Simulation summary

SnGeSSe (space group Pmc2₁) ((001)-plane biaxial strain: +1%) was studied in rev-vdW-DF2, where its d_max from Ge to its first coordination shell equals 2.581 Å and its lattice strain perpendicular to the (001) planes equals -0.542 %.
Within DFT-PBEsol, SnGeSi2O8 (space group P2/m) (+1.5% biaxial strain in the (001) plane) is found to have a d_max from Ge to its first coordination shell of 1.924 Å and a lattice strain perpendicular to the (001) planes of -1.592 %.
Co2GeSi (space group P21) (+1.5% uniaxial strain along [100]) was studied in DFT-r2SCAN, where its d_max from Ge to its first coordination shell equals 2.831 Å and its mean transverse strain ε_trans equals -0.442 %.
NiPtGe (space group Pm) ((010)-plane biaxial strain: -0.8%) was studied in DFT-PBE, where its d_max from Ge to its first coordination shell equals 2.883 Å and its lattice strain perpendicular to the (010) planes equals 1.334 %.
Within DFT-PBEsol, SnGeSiSe₆ (space group P2) ((100)-plane biaxial strain: -0.8%) is found to have a d_max from Ge to its first coordination shell of 2.411 Å and a lattice strain perpendicular to the (100) planes of 1.082 %.
C₂GeSi (space group C2/m) (at a pressure of 3 GPa) was studied in DFT-PBE, where its d_max from Ge to its first coordination shell equals 2.076 Å and its volume strain εV equals -2.126 %.
GeSi₃O₈ (space group C2/m) (-1% uniaxial deformation along [001]) was studied in DFT-PBEsol, where its d_max from Ge to its first coordination shell equals 1.896 Å and its mean transverse strain ε_trans equals 0.314 %.
PdPt3Ge4 (space group Pm) (+2.25% biaxial strain in the (010) plane) was studied in DFT-PBE, where its d_max from Ge to its first coordination shell equals 2.732 Å and its lattice strain perpendicular to the (010) planes equals -2.829 %.